Simulation summary

According to r2SCAN+rVV10, AgInGeS4 (I-4, tetragonal) has an electron mass (in the ab plane) of 0.25 m_e and an electron mass (along c) of 0.33 m_e.
At the DFT-r2SCAN level, K$_3$CaZn$_2$F$_9$ (P$\bar{3}$m1, #164) shows an electron density of states mass of 0.53 m_e, an effective density of conduction states at 300 K of 9.8e+18 per cm³, a distance to the next conduction band of 2.84 eV, a hole mass of 3.3 m_e, a hole density of states mass of 14 m_e and an effective density of valence states at 300 K of 1.3e+21 per cm³.
According to DFT-r2SCAN, LiMgPtAl (F$\bar{4}$3m, #216) has a wavelength (dip in reflectance) of 400 nm and a reflectance (dip in reflectance) of 15 %.
According to DFT-r2SCAN, Am$_4$ZrO$_{10}$ (R$\bar{3}$m, #166) has a net magnetic moment of 1.3 μB per atom.
At the DFT-r2SCAN level, Ba$_2$PdZn$_5$ (Cmcm, #63) shows a unscreened plasma energy of free electrons of 3.10 eV, a least unscreened plasma energy over polarisations of 2.64 eV, a lowest plasmon of 9.82 eV, a plasmonic quality −ε1/ε2 at 633 nm of 0.60, a sunlight absorbed by an opaque piece of 32 % and a daylight through a 10 nm film of 28 %.
At the DFT-r2SCAN level, SrAg$_2$VS$_4$ (I222, #23) shows a field gradient Vzz (Ag) of 10.7 ×10²¹ V/m², a field gradient's asymmetry (Ag) of 0.89, a field gradient Vzz (Sr) of -2.87 ×10²¹ V/m², a field gradient's asymmetry (Sr) of 0.29, a quadrupole coupling size (Sr) of 21.1 MHz and a highest NQR line (Sr) of 3.50 MHz.
At the r2SCAN+rVV10 level, K$_2$InSb (Pbcm, #57) shows an absorption of a small sphere in water (400 to 700 nm) of 12 μm²/μm³ and an absorption of a small sphere in water (700 to 1350 nm) of 3.0 μm²/μm³.
At the DFT-r2SCAN level, Sc$_2$AgZn$_6$ (P6/mmm, #191) shows a formation energy of -0.3 eV per atom.